First-principles data

Task: estimate the r²SCAN result for Cs4 O1 Rb2 in P2_1/m.
Answer: contrast of the reflectance between polarisations at 633 nm 8 points, mean ε2 of the transitions between bands from 800 to 2500 nm 4.15, mean absorption of a small sphere in water from 700 to 1350 nm 52.2 μm² per μm³ and mean absorption of a small sphere in water from 400 to 700 nm 10.7 μm² per μm³

Q: What does r2SCAN+rVV10 give for Ba4 O10 Zr3 (001) in I4/mmm?
A: The ionization energy is 4.15 eV.

Q: What does DD-r2SCANH with spin-orbit coupling give for Ag2 As1 K1 O4 in I-42m?
A: The excess of the least direct gap over the band gap by DD-r2SCANH is 0.95 eV.

Q: What does r²SCAN give for Hf1 N1 Ti1 (100) in Cmmm?
A: The surface energy is 2.22 J/m2.

Task: estimate the r²SCAN result for the (112) surface of Nb4NiSi in P4/mcc (no spin).
Answer: surface energy 2.53 J/m2

Task: estimate the r²SCAN result for Ir2 Pr8 Ru3 in C2/m.
Answer: density 7.94 g/cm³, energy above competing phases 87 meV/atom and states at Fermi level 0.30 per eV per atom

Q: What does r2SCAN, for the best-conducting or the mean polarisation give for Ir1 Zr1 in Cmcm (remark: above a zero of ε1 at 2.05 eV that is too damped to count)?
A: The energy of the lowest plasmon for the best-conducting or the mean polarisation is 13.60 eV.

Task: estimate the Boltzmann equation in PET-OMat, on a structure that the potential relaxed and DFT didn't result for Gd2 Na1 Se3 in Immm (temperature: 300) (remark: without scattering by electrons or spins; metallic, and in good metals electrons carry most of the heat; the lattice part leaves out scattering by electrons, so may be too high).
Answer: mean lattice thermal conductivity at 300 K by the Boltzmann equation in a learned potential 6.68 W/(m K), lattice thermal conductivity in its best direction at 300 K by the Boltzmann equation in a learned potential 8.07 W/(m K), lattice thermal conductivity in its worst direction at 300 K by the Boltzmann equation in a learned potential 4.47 W/(m K), ratio of the best direction's lattice thermal conductivity to the worst's at 300 K by the Boltzmann equation in a learned potential 1.81, mean lattice thermal conductivity with one isotope of each element at 300 K by the Boltzmann equation in a learned potential 6.79 W/(m K) and lattice thermal conductivity along a at 300 K by the Boltzmann equation in a learned potential 7.52 W/(m K)